DFT results

| Compound | Symmetry | System | Theory | Remark | Result |
|---|---|---|---|---|---|
| hexagonal EuIn$_2$As$_2$ | No. 194 | neutral point defect $\mathrm{As_{i}}$, 30-atom supercell | PBEsol | doubtful | density of states within about 0.4 eV of the Fermi energy 0.574 states/eV per atom; spin polarization near the Fermi level 81.30 % |
| SnGeSSe$_3$ | - | 2D sheet | PBEsol | doubtful | E$_{vac}$ − E$_{VBM}$ 5.80 eV |